Computed values

At the Stillinger-Weber (force field) level, Zn<sub>4</sub>CdSSe<sub>2</sub>Te<sub>2</sub> [Cm, no. 8] shows a bulk modulus K of 73 GPa.

According to PET-OMAD-S (machine-learned potential), VNbC2 [P-6] has a bulk modulus K of 252 GPa.

In experiments on TaN (phase not stated), the bulk modulus is 288 GPa. According to r2SCAN meta-GGA, TaN [I41md] has a bulk modulus K of 359 GPa.

At the MACE-MPA-0 (machine-learned potential) level, Ge<sub>4</sub>Te<sub>3</sub>S [R3m, no. 160] shows a bulk modulus K of 33 GPa.

At the PET-OMat-S (machine-learned potential) level, Ca<sub>2</sub>VTaO<sub>6</sub> [P4/mmm, no. 123] shows a bulk modulus K of 164 GPa.

According to DFT (PBEsol), Al<sub>6</sub>As<sub>4</sub>SbP [C222, no. 21] has a bulk modulus K of 71 GPa.

According to MACE-MPA-0 (machine-learned potential), Ba<sub>10</sub>InAl<sub>10</sub>Bi [Pmm2, no. 25] has a bulk modulus K of 30 GPa.

According to DFT (PBEsol), Cd<sub>2</sub>Mg<sub>2</sub>S<sub>3</sub>Te [Pm, no. 6] has a bulk modulus K of 52 GPa.

At the r2SCAN meta-GGA level, SnSiGe<sub>2</sub> [P-4m2, no. 115] shows a bulk modulus K of 68 GPa.

According to SevenNet-l3i5 (machine-learned potential), Pt<sub>5</sub>Cu<sub>3</sub>Al<sub>2</sub> [C2/m, no. 12] has a bulk modulus K of 186 GPa.

According to SevenNet-l3i5 (machine-learned potential), K<sub>2</sub>MgZnF<sub>6</sub> [Fm-3m, no. 225] has a bulk modulus K of 70 GPa.

According to PET-MAD-S 1.6 (machine-learned potential), Sc<sub>2</sub>GaAl<sub>3</sub>N<sub>6</sub> [Cm, no. 8] has a bulk modulus K of 177 GPa.